DFT results

formula  symmetry  functional  result
trigonal HgTe2Zr  P-3m1, #164  r2SCAN+rVV10  crystallographic density Dx 7.04 g/cc; decomposition energy (negative if stable) 71 meV atom⁻¹; cohesive energy 3.65 eV per atom; D(EF) 0.20 per eV per atom
Bi5VO8(AsO4)2  P2  r2SCAN+rVV10  crystallographic density Dx 7.99 g/cc; decomposition energy (negative if stable) 32 meV atom⁻¹; cohesive energy 4.45 eV per atom